Calculations on PdAg2F6 [P-31m, trigonal] with WC (remark: doubtful: it includes the strain energy of another functional's geometry) yield an E_f of -1.20 eV atom⁻¹.